Task: estimate the r2SCAN meta-GGA result for substitutional Ni on the Al site (next to 1 As and 3 P) in Ga$_3$Al$_2$P$_3$As$_2$ [Cm] (1 in 6) (remark: doubtful: the moment doesn't fit the electron count, so bands are partly filled on this k-mesh).
Answer: total spin magnetic moment of the cell 1.78 Bohr magnetons and maximum local spin moment 1.033 Bohr magnetons

Q: What does DFT (PBE) give for the neutral Cl vacancy in B1 lithium chloride (54-atom cell)?
A: The total spin magnetic moment of the cell is 1 Bohr magnetons and the maximum local spin moment is 0.014 Bohr magnetons.

Q: What does DFT-LDA give for the neutral Ba vacancy in BST50 (BaSrTi$_2$O$_6$) [P4mm] (40-atom cell) (remark: doubtful: the moment doesn't fit the electron count, so bands are partly filled on this k-mesh)?
A: The total spin magnetic moment of the cell is 0.605 Bohr magnetons and the maximum local spin moment is 0.037 Bohr magnetons.

Task: estimate the r2SCAN meta-GGA result for substitutional S on the P site (next to 3 Al and 1 P) in GaAlP$_2$ [R3m] (1 in 14).
Answer: total spin magnetic moment of the cell 1 Bohr magnetons and maximum local spin moment 0.284 Bohr magnetons

Task: estimate the PW91+U result for substitutional vanadium on the Hf site in HfSnO$_4$ [I4$_1$/amd] (1 in 4).
Answer: total spin magnetic moment of the cell 1 Bohr magnetons and maximum local spin moment 1.032 Bohr magnetons

Task: estimate the PBEsol+U result for the neutral Li interstitial in VS$_2$O$_8$ [R3] (33-atom cell).
Answer: total spin magnetic moment of the cell 4.001 Bohr magnetons and maximum local spin moment 1.683 Bohr magnetons

Q: What does DFT (PBEsol) give for substitutional Ba on the K site in KNiPS$_4$ [P4$_2$/mnm] (1 in 4) (remark: doubtful: the moment doesn't fit the electron count, so bands are partly filled on this k-mesh)?
A: The total spin magnetic moment of the cell is 0.778 Bohr magnetons and the maximum local spin moment is 0.177 Bohr magnetons.

Q: What does DFT (PBE) give for a neutral Te-on-Cr antisite in AgCrTe2 [R3m] (28-atom cell)?
A: The total spin magnetic moment of the cell is 19 Bohr magnetons and the maximum local spin moment is 3.111 Bohr magnetons.

Task: estimate the DFT (PBE) result for the neutral H interstitial in calcium metavanadate (CaV$_2$O$_6$) [C2/m] (27-atom cell).
Answer: total spin magnetic moment of the cell 1 Bohr magnetons and maximum local spin moment 0.847 Bohr magnetons

Task: estimate the DFT (PBE) result for the neutral Nb vacancy in ferroelectric lithium niobate [R3c] (40-atom cell).
Answer: total spin magnetic moment of the cell 5 Bohr magnetons and maximum local spin moment 1.020 Bohr magnetons

Task: estimate the DFT-LDA result for Zn substituting for In in InGaO3 [R32] (12.5% Zn).
Answer: total spin magnetic moment of the cell 0.986 Bohr magnetons and maximum local spin moment 0.093 Bohr magnetons

Task: estimate the DFT (PBEsol) result for a neutral Sn vacancy in Rb2Sn2O3 [R-3m] (28-atom cell) (remark: doubtful: the moment doesn't fit the electron count, so bands are partly filled on this k-mesh).
Answer: total spin magnetic moment of the cell 0.999 Bohr magnetons and maximum local spin moment 0.062 Bohr magnetons

Task: estimate the WC result for a neutral Ti-on-Ba antisite in tetragonal barium titanate (40-atom cell) (remark: doubtful: the moment doesn't fit the electron count, so bands are partly filled on this k-mesh).
Answer: total spin magnetic moment of the cell 0.901 Bohr magnetons and maximum local spin moment 0.883 Bohr magnetons

Task: estimate the DFT-LDA result for substitutional In on the Mn site in manganese thiochromite (MnCr$_2$S$_4$) [I4$_1$/amd] (1 in 4) (remark: doubtful: the moment doesn't fit the electron count, so bands are partly filled on this k-mesh).
Answer: total spin magnetic moment of the cell 9.104 Bohr magnetons and maximum local spin moment 3.758 Bohr magnetons

Q: What does DFT (PBEsol) give for the neutral P vacancy (next to 4 Al) in BAl$_3$P$_2$As$_2$ [P3m1] (32-atom cell) (remark: doubtful: the moment doesn't fit the electron count, so bands are partly filled on this k-mesh)?
A: The total spin magnetic moment of the cell is 0.733 Bohr magnetons and the maximum local spin moment is 0.041 Bohr magnetons.

Q: What does DFT (PBE) give for Cu substituting for Zn (site 2 of 2) in CdZnO2 [P3m1] (1 in 8)?
A: The total spin magnetic moment of the cell is 1.062 Bohr magnetons and the maximum local spin moment is 0.565 Bohr magnetons.

Task: estimate the DFT (PBEsol) result for substitutional N on the O site (site 2 of 6) in Hf$_3$ZrO$_8$ [Pmm2] (3.12% N).
Answer: total spin magnetic moment of the cell 1 Bohr magnetons

Q: What does PBE+rVV10L give for the neutral Al vacancy (site 3 of 5) in Al$_5$PAs$_4$ [P1] (30-atom cell) (remark: doubtful: the moment doesn't fit the electron count, so bands are partly filled on this k-mesh)?
A: The total spin magnetic moment of the cell is 1.13 Bohr magnetons and the maximum local spin moment is 0.184 Bohr magnetons.

Task: estimate the DFT-LDA result for Ti substituting for Cr in spinel CdCr2Se4 [Fd-3m] (25% Ti) (remark: doubtful: the moment doesn't fit the electron count, so bands are partly filled on this k-mesh).
Answer: total spin magnetic moment of the cell 9.851 Bohr magnetons and maximum local spin moment 2.839 Bohr magnetons

Q: What does r2SCAN meta-GGA give for Hf substituting for Ta in TaNbO5 [Pm] (1 in 4) (remark: doubtful)?
A: The total spin magnetic moment of the cell is 0.001 Bohr magnetons and the maximum local spin moment is 0.000 Bohr magnetons.

Q: What does DFT (PBE) give for substitutional Cu on the Cd site in MgCdZnO$_3$ [Imm2] (1 in 5)?
A: The total spin magnetic moment of the cell is 1 Bohr magnetons and the maximum local spin moment is 0.565 Bohr magnetons.

Q: What does PBE+D3(BJ) give for substitutional In on the Ge site in GeSiO$_4$ [C222$_1$] (1 in 4)?
A: The total spin magnetic moment of the cell is 1 Bohr magnetons and the maximum local spin moment is 0.146 Bohr magnetons.

Task: estimate the r2SCAN meta-GGA result for substitutional Li on the Mg site in Mg$_2$ZnO$_3$ [I4/mmm] (under +1.6% of biaxial strain in the (001) plane, 25% Li).
Answer: total spin magnetic moment of the cell 1 Bohr magnetons and maximum local spin moment 0.207 Bohr magnetons

Q: What does DFT (PBE) give for the neutral N vacancy (site 3 of 3) in GaAl$_5$N$_6$ [P31m] (36-atom cell)?
A: The total spin magnetic moment of the cell is 0.999 Bohr magnetons and the maximum local spin moment is 0.179 Bohr magnetons.

Task: estimate the r2SCAN+rVV10 result for substitutional In on the Si site (site 2 of 3) in wollastonite (calcium metasilicate) [P$\bar{1}$] (1 in 6).
Answer: total spin magnetic moment of the cell 1 Bohr magnetons and maximum local spin moment 0.151 Bohr magnetons

Task: estimate the DFT (PBE) result for substitutional As on the S site in hexagonal cadmium sulfide (under -0.8% of biaxial strain in the (0001) plane, 25% As) (remark: doubtful).
Answer: total spin magnetic moment of the cell 0.184 Bohr magnetons and maximum local spin moment 0.075 Bohr magnetons

Q: What does PBEsol+D3(BJ) give for a neutral P-on-Al antisite (4-fold site) in Al2NP [R3m] (28-atom cell)?
A: The total spin magnetic moment of the cell is 0.000 Bohr magnetons and the maximum local spin moment is 0.000 Bohr magnetons.

Q: What does MS2 give for the neutral P vacancy (site 2 of 5) in Ga$_3$Al$_3$P$_5$As [P1] (24-atom cell) (remark: doubtful)?
A: The total spin magnetic moment of the cell is 0.001 Bohr magnetons and the maximum local spin moment is 0.000 Bohr magnetons.

Q: What does DFT (PBEsol) give for substitutional vanadium on the Cr site in a sheet of GeCrTe$_3$ (25% V)?
A: The total spin magnetic moment of the cell is 11 Bohr magnetons and the maximum local spin moment is 2.885 Bohr magnetons.

Task: estimate the r2SCAN meta-GGA result for substitutional N on the O site in HCdOCl [P6$_3$mc] (1 in 8).
Answer: total spin magnetic moment of the cell 1 Bohr magnetons

Q: What does PBE+U give for the neutral Li interstitial in HfVO$_4$ [P2$_1$] (24-atom cell)?
A: The total spin magnetic moment of the cell is 5 Bohr magnetons and the maximum local spin moment is 1.673 Bohr magnetons.

Task: estimate the RPBE result for N substituting for O (NO) (site 2 of 2) in lanthanum orthochromite [Pnma] (doped with 8.33% nitrogen) (remark: not the ground state).
Answer: total spin magnetic moment of the cell 11 Bohr magnetons and maximum local spin moment 2.564 Bohr magnetons